crystal  symmetry  functional  energy of mixing from NiMn and CoMn in the Pm-3m structure [meV/atom]  Poisson's ratio (Hill average)  longitudinal speed of sound in a polycrystal [km/s]  transverse speed of sound in a polycrystal [km/s]  elastic Debye temperature [K]
Co3Mn4Ni  No. 229  DFT (PBEsol)  9.471  0.274  6.407  3.573  527.7